HSE06 predicts that Cu2CdGeTe4 (I-42m) has a mean atomic volume of 28.9 Å3/atom.

r2SCAN gives La6Ir2Ag (P-31m) a mean atomic volume of 36.0 Å3/atom.

r2SCAN predicts that Pt$_{6}$Cu$_{5}$As (No. 71) has a mean atomic volume of 13.8 Å3/atom.

r2SCAN predicts that Sr$_{3}$Al$_{5}$ (No. 194) has a mean atomic volume of 26.4 Å3/atom.

r²SCAN+rVV10 predicts that Ag$_{8}$Hg$_{16}$In$_{7}$NbSe$_{32}$ (No. 1) has a mean atomic volume of 28.1 Å3/atom.

r2SCAN gives CaRh$_{6}$GeBi$_{3}$ (No. 187) a mean atomic volume of 18.4 Å3/atom.

r²SCAN+rVV10 gives PdRh$_{2}$Nb$_{4}$Se$_{12}$ (No. 12) a mean atomic volume of 21.9 Å3/atom.

HSEsol gives MgIn8Ga16Al6PoO48 (C2) a mean atomic volume of 11.1 Å3/atom.